Calculated properties

crystal & system & method & remark & ¹⁴N Fermi contact hyperfine constant [MHz] & ¹⁴N dipolar HFCC A_dip (A∥ = A_iso + 2A_dip) [MHz] \\
\hline
wurtzite aluminum nitride & Sc-vacancy pair (Sc_Al–V_Al), charge -1, spin 1, about Cs symmetry, nucleus: N with 3 Al at 1.87 to 1.89 Å, with the most spin, mean of 2 alike & r2SCAN on HSE06 geometries & in a test radical the isotropic part was over 25% off the all-electron value & 25.4 & 17.7 \\